DFT results

olivine-type ZnEr2S4 was studied in r2SCAN, where its per cent change in a-axis length for a unit-cell volume change of 1 per cent equals 0.38, its axial strain ε_b (%) at a volume strain of 1% equals 0.35 and its percent expansion of the c axis for 1% volume expansion equals 0.27.
Within r2SCAN, monoclinic Cu2SiS3 is found to have a per cent change in a-axis length for a unit-cell volume change of 1 per cent of 0.34, an axial strain ε_b (%) at a volume strain of 1% of 0.32 and a percent expansion of the c axis for 1% volume expansion of 0.34.
Within r2SCAN, Sc2TeO6 (space group P321, no. 150) is found to have a per cent change in a-axis length for a unit-cell volume change of 1 per cent of 0.30 and a percent expansion of the c axis for 1% volume expansion of 0.40.
Zr2Sc (space group Cmcm, no. 63) was studied in r2SCAN, where its per cent change in a-axis length for a unit-cell volume change of 1 per cent equals 0.36, its axial strain ε_b (%) at a volume strain of 1% equals 0.33 and its percent expansion of the c axis for 1% volume expansion equals 0.31.